First-principles data

## rhombohedral BaSrCuAl [No. 160]
r2SCAN+rVV10 results
field gradient Vzz (Ba): -6.21 ×10²¹ V/m²
field gradient's asymmetry (Ba): 0.00
quadrupole coupling size (Ba): 35.4 MHz
highest NQR line (Ba): 17.7 MHz
field gradient Vzz (Cu): 4.36 ×10²¹ V/m²
field gradient's asymmetry (Cu): 0.00

## LiTl3Cr2Cl9 [P-3m1]
r2SCAN+U results
field gradient Vzz (Li): -0.056 ×10²¹ V/m²
field gradient's asymmetry (Li): 0.05
quadrupole coupling size (Li): 0.055 MHz
highest NQR line (Li): 0.027 MHz
field gradient Vzz (Cr): -5.37 ×10²¹ V/m²
field gradient's asymmetry (Cr): 0.02

## tetragonal La₄Ir₃Ga₁₆ [No. 123]
r2SCAN meta-GGA results
field gradient Vzz (La): 3.51 ×10²¹ V/m²
field gradient's asymmetry (La): 0.89
quadrupole coupling size (La): 17.5 MHz
highest NQR line (La): 3.42 MHz

## monoclinic Hg₃TeS₂ [No. 9]
r2SCAN+rVV10 results
field gradient Vzz (Te): -4.77 ×10²¹ V/m²
field gradient's asymmetry (Te): 0.70